compound, space group, method, ⟨q_Bader⟩(Sr) [e], ⟨q_Bader⟩(Ag) [e], ⟨q_Bader⟩(Po) [e], ⟨q_Bader⟩(F) [e]
AgSrPoF, "P4/nmm, No. 129", r2SCAN, 1.61, 0.11, -0.83, -0.89